## V11Co (001) surface in Immm, 6.1 Å thick film
PBEsol results
density of electronic states g(E) within roughly 0.2 eV on either side of the Fermi level: 1.651 states/eV per atom